At the r²SCAN level, C substituting for Si at the (110) twin boundary in MnP-type NiSi (substituting for Si 1.9 Å from the boundary plane, one solute atom per 0.68 nm²) (remark: not checked against measurements) shows an impurity segregation energy with respect to a substitutional lattice site in bulk NiSi (negative if bound) of -0.13 eV.